First-principles data

Calculations on an O atom (bonded to 1 In and 2 Ga; 3.84 Å from the defect) at an O vacancy (charge 0; the missing O was bonded to 3 In; nearest metals In at 1.4 Å, In at 2.1 Å, In at 2.2 Å, Ga at 3.1 Å and Zn at 3.3 Å) in amorphous oxide with a metal composition of In:Ga:Zn = 2:3:1 with LAK on r2SCAN geometries (remark: such values missed their lab check; a learned potential made the glass; the sign means little, as η is near 1) yield a ¹⁷O quadrupole coupling constant (C_Q) of -5.06 MHz. Calculations on an O atom (neighbours Ga at 1.83 Å (which has 5 O), Ga at 1.93 Å (6 O), Zn at 2.10 Å (4 O), Ga at 2.12 Å (5 O); 3.88 Å from the defect) at an O vacancy (charge +2; the missing O was bonded to 1 In, 1 Ga and 1 Zn; nearest metals Zn at 2.2 Å, In at 2.4 Å, Ga at 2.7 Å, Ga at 3.2 Å and Ga at 3.8 Å) in amorphous oxide with a metal composition of In:Ga:Zn = 1:4:1 with DFT-r2SCAN (remark: such values missed their lab check; a learned potential made the glass; the sign means little, as η is near 1) yield a ¹⁷O quadrupole coupling constant (C_Q) of -3.37 MHz and a quadrupolar asymmetry parameter ηQ of 0.90. Calculations on an O atom (bonded to 3 Ga at 1.85 to 1.87 Å) in amorphous In-Ga mixed oxide with a molar In-to-Ga ratio of 1:5 (pristine, quenched model 4) with HSE06 on r2SCAN geometries (remark: such values missed their lab check; a learned potential made the glass) yield a ¹⁷O quadrupole coupling constant (C_Q) of 5.21 MHz. With LAK on r2SCAN geometries, we obtain for an O atom (bonded to 2 In and 2 Ga; 3.66 Å from the defect) at interstitial H (charge +1; as a hydroxyl; nearest metals Ga at 2.5 Å, In at 2.6 Å, In at 2.9 Å, In at 3.0 Å and In at 3.1 Å) in amorphous In-Ga oxide (In:Ga = 3:1) (remark: such values missed their lab check; a learned potential made the glass) a ¹⁷O quadrupole coupling constant (C_Q) of 1.89 MHz. With DFT-r2SCAN, we obtain for an O atom (bonded to 3 In; 2.83 Å from the defect) at an O vacancy (charge +2; the missing O was bonded to 1 In and 2 Ga; nearest metals In at 2.2 Å, Ga at 2.4 Å, Ga at 2.8 Å, In at 2.9 Å and In at 3.4 Å) in amorphous In-Ga mixed oxide with a molar In-to-Ga ratio of 1:1 (remark: such values missed their lab check; a learned potential made the glass; includes a lasting rearrangement of the glass) a ¹⁷O quadrupole coupling constant (C_Q) of 5.06 MHz and a quadrupolar asymmetry parameter ηQ of 0.44. Calculations on an O atom (bonded to 3 Ga; 3.16 Å from the defect) at an O vacancy holding one H (charge +1; as H on metal; the missing O was bonded to 2 Ga and 2 Zn; nearest metals Ga at 1.7 Å, Ga at 2.2 Å, Zn at 2.5 Å, Zn at 2.5 Å and Zn at 2.9 Å) in amorphous Ga-Zn oxide (Ga:Zn = 2:1) with LAK on r2SCAN geometries (remark: such values missed their lab check; a learned potential made the glass) yield a ¹⁷O quadrupole coupling constant (C_Q) of 5.35 MHz. With DFT-r2SCAN, we obtain for an O atom (bonded to 1 In and 2 Ga; 2.66 Å from the defect) at an O vacancy holding two H (charge 0; as two H on metals; the missing O was bonded to 2 In and 1 Ga; nearest metals Ga at 2.0 Å, In at 2.0 Å, In at 2.2 Å, Ga at 3.2 Å and Ga at 3.4 Å) in amorphous oxide with a metal composition of In:Ga:Zn = 3:2:1 (remark: such values missed their lab check; a learned potential made the glass) a ¹⁷O quadrupole coupling constant (C_Q) of 5.53 MHz and a quadrupolar asymmetry parameter ηQ of 0.32. Calculations on an O atom (bonded to 3 Ga; 3.87 Å from the defect) at interstitial H (charge +1; as a hydroxyl; nearest metals Ga at 2.3 Å, Ga at 2.4 Å, In at 2.8 Å, Ga at 3.0 Å and Ga at 3.0 Å) in amorphous In-Ga mixed oxide with a molar In-to-Ga ratio of 1:2 with LAK on r2SCAN geometries (remark: such values missed their lab check; a learned potential made the glass) yield a ¹⁷O quadrupole coupling constant (C_Q) of 5.91 MHz.